Ba2CdH6 in Fm-3m, No. 225
functional: r2SCAN
E_form: -0.39 eV atom⁻¹

RbAgF5 in C2/m, No. 12
functional: PET-MAD-S 1.6 (machine-learned potential)
Voigt–Reuss–Hill shear modulus: 15.07 GPa
Young's modulus (Voigt–Reuss–Hill average): 37.89 GPa
Voigt-Reuss-Hill Poisson ratio ν_VRH: 0.257
longitudinal wave velocity of the polycrystalline aggregate: 3.274 km/s
polycrystalline transverse sound velocity: 1.872 km/s
θ_D from elastic constants: 246.3 K

TaNb3W2Mo2 in I4mm, No. 107
functional: r2SCAN
theoretical band gap: 0.00 eV

Y2NiCuC in P4/mmm, No. 123
functional: HSE06
volume per atom: 17.7 A^3/atom

HfPdCuIn in F-43m, No. 216
functional: HSE06
E_form: -0.57 eV atom⁻¹

MgYPt2Al2 in P-3m1, No. 164
functional: r2SCAN
theoretical band gap: 0.00 eV

Sc4HfNbCo6 in I4/mmm
functional: r2SCAN
density ρ: 7.188 g cm⁻³
nearest-neighbor distance averaged over all atoms: 2.681 Å
cell length a: 4.432 Å
c lattice constant: 18.93 Å
average nearest-neighbor distance at the 8-coordinate Nb site: 2.651 Å

B7P2As3Sb2 in R3m, No. 160
functional: PET-OMAD-S+D3(BJ) (machine-learned potential)
stiffness matrix element C44: 82.60 GPa
Voigt-Reuss-Hill Poisson ratio ν_VRH: 0.212
empirically estimated Vickers hardness: 14.49 GPa
longitudinal wave velocity of the polycrystalline aggregate: 7.112 km/s
polycrystalline transverse sound velocity: 4.297 km/s
θ_D from elastic constants: 589.2 K

Cu2Ag2SnSb in P4mm, No. 99
functional: MACE-MPA-0 (machine-learned potential)
Voigt–Reuss–Hill shear modulus: 20.27 GPa
Young's modulus (Voigt–Reuss–Hill average): 55.77 GPa
stiffness matrix element C11: 88.39 GPa
stiffness matrix element C12: 65.20 GPa
stiffness matrix element C13: 63.33 GPa
stiffness matrix element C33: 118.4 GPa

KNa3S4O10 in Pm
functional: MACE-MPA-0 (machine-learned potential)
remark: doubtful: it relaxed to a cell whose proportions differ from the given one's by over 8%
volume per atom: 16.7 A^3/atom

La2FeZnO6 in R-3, No. 148, external pressure of 10 GPa
functional: HSE06
volume per atom: 11.0 A^3/atom

Zn2Ge2P2SbAs in P1, +2.4% biaxial strain in the (001) plane
functional: MACE-MPA-0+D3(BJ) (machine-learned potential)
energy difference ΔE with respect to the unstrained lattice: 5.817 meV atom⁻¹
mean biaxial stress (tension positive): 1.719 GPa

Ti2NbAl3 in Cmmm, No. 65
functional: HSE06
min. optical phonon freq. at Γ (imag. as negative): 219.6 cm^-1

Ga3AlN4 in R3m, No. 160
functional: PBEsol
ε_s: 9.9

In2GaNSb2 in P3m1, No. 156, (11-20) biaxial strain, ε = -1.5%
functional: PBEsol
remark: doubtful
bulk resistivity at room temperature: 139.1 μΩ-cm

Pt7In in Fm-3m, No. 225
functional: PBEsol
E_form: -0.18 eV atom⁻¹

CsKAgSb in P21/m, No. 11
functional: HSE06
remark: without LO-TO splitting
ω_max(Γ): 186 cm^-1

LaPO4 in I41/a, No. 88
functional: PBEsol
E_form: -3.05 eV atom⁻¹
experiment: LaPO4 (monoclinic, P21/c): formation enthalpy = -3.3036 eV/atom (298 K)

CuHf2As3 in P-4m2, No. 115
functional: HSE06
stiffness matrix element C33: 207.0 GPa
stiffness matrix element C44: 26.02 GPa
Voigt-Reuss-Hill Poisson ratio ν_VRH: 0.316
longitudinal wave velocity of the polycrystalline aggregate: 4.411 km/s
polycrystalline transverse sound velocity: 2.287 km/s
θ_D from elastic constants: 290.4 K

L12 PtNi3 in Pm-3m, No. 221, biaxially strained by +2% in the (110) plane, cell otherwise fixed
functional: PET-OMat-S (machine-learned potential)
remark: without LO-TO splitting
ω_max(Γ): 235 cm^-1

InGaAsP in P-4m2, No. 115
functional: HSE06
volume per atom: 24.3 A^3/atom

Sn2PbSi in R3m
functional: PET-OMAD-S (machine-learned potential)
remark: without LO-TO splitting
ω_max(Γ): 314 cm^-1

RbAg2AuS2 in C2/m, No. 12
functional: PBEsol
compression modulus: 13 GPa

Pt2PdGa in Fmmm, No. 69
functional: MACE-MPA-0 (machine-learned potential)
Voigt–Reuss–Hill shear modulus: 47.45 GPa
Young's modulus (Voigt–Reuss–Hill average): 131.0 GPa
highest zone-center phonon frequency of the computed cell: 225.3 cm^-1
Voigt-Reuss-Hill Poisson ratio ν_VRH: 0.381
longitudinal wave velocity of the polycrystalline aggregate: 4.005 km/s
polycrystalline transverse sound velocity: 1.758 km/s